HfCl4 adsorbed on a full inhibitor layer of aniline (bound by aniline → C6H6N* + H*; 1.4 per nm²), less one molecule per cell, on SiO2 (amorphous, dried, strained exposed Si, 1.4 free OH/nm²) (supercell area of 1.45 nm²) was studied in transition-state theory on rev-vdW-DF2//r²SCAN+rVV10 (remark: not checked against measurements; one patch of a glass that a learned potential made; the slab has a lower form; with estimated vibrations), where its Arrhenius activation energy of molecular desorption (250 °C) equals 1.15 eV, its log10 of the rate constant of molecular desorption in s⁻¹ (150 °C) equals 3.8, its log10 of the rate constant of molecular desorption in s⁻¹ (250 °C) equals 6.5 and its log10 of the rate constant of molecular desorption in s⁻¹ (350 °C) equals 8.2. Within transition-state theory on HSE06-D3(BJ)//r²SCAN+rVV10, pinacolborane adsorbed on non-crystalline Si3N4 with 4.3 surface NH2 and 4.3 surface NH per square nanometer (supercell area of 1.16 nm²) (remark: not checked against measurements; one patch of a glass that a learned potential made; the slab has a lower form) is found to have a Arrhenius activation energy of molecular desorption (250 °C) of 0.91 eV, a log10 of the rate constant of molecular desorption in s⁻¹ (150 °C) of 7.5, a log10 of the rate constant of molecular desorption in s⁻¹ (250 °C) of 9.6, a log10 of the rate constant of molecular desorption in s⁻¹ (350 °C) of 11.0 and a log10 of the rate constant of molecular desorption in s⁻¹ (450 °C) of 12.0.